Br9Os2Rb3 [P6_3/mmc] was studied in HSE06 hybrid DFT, where its theoretical band-gap energy equals 1.57 eV.
Within HSE06 hybrid DFT, AgF3Na [P2_1/c] is found to have a theoretical band-gap energy of 2.59 eV.
Within HSE06 hybrid DFT, InSb2Zn [I-42d] is found to have a theoretical band-gap energy of 0.00 eV.
Within r2SCAN meta-GGA, La2Ru2Al [C2/c] is found to have a theoretical band-gap energy of 0.00 eV.
cubic NiO was studied in HSE06 hybrid DFT, where its theoretical band-gap energy equals 4.47 eV. In the lab, it shows a band gap of 4.0 eV (rock-salt, approximate, gap for the d states).
Cu2RbSb2Y [P-3m1] was studied in HSE06 hybrid DFT, where its theoretical band-gap energy equals 0.00 eV.
Within r2SCAN meta-GGA, Cl2F4SeTl2 [I4/mmm] is found to have a theoretical band-gap energy of 2.83 eV.
Within r2SCAN meta-GGA, PuNi4Cd [F-43m] is found to have a theoretical band-gap energy of 0.00 eV.
wurtzite CSi was studied in HSE06 hybrid DFT, where its theoretical band-gap energy equals 3.16 eV. Experimentally, it has a band gap of 3.2 eV (2H).
Within HSE06 hybrid DFT, BiHf2InPd2 [I-42d] is found to have a theoretical band-gap energy of 0.46 eV.
Within HSE06 hybrid DFT, AgDySe3Sr [P2_1/m] (remark: 4f levels left out) is found to have a theoretical band-gap energy of 1.67 eV.
LiClO4·3H2O [P6_3mc] was studied in HSE06 hybrid DFT, where its theoretical band-gap energy equals 7.75 eV.